Calculated properties

Ca5 Hg3 in Fmmm, In_{Hg} center (9-fold site), 1-in-12 replacement | HSE06 | near-Fermi-level density of states (DOS, window half-width ≈ 0.4 eV) 0.684 states/eV per atom
Co7 Ge6 Ti4 in Im3̄m | r2SCAN-L | near-Fermi-level density of states (DOS, window half-width ≈ 0.4 eV) 0.787 states/eV per atom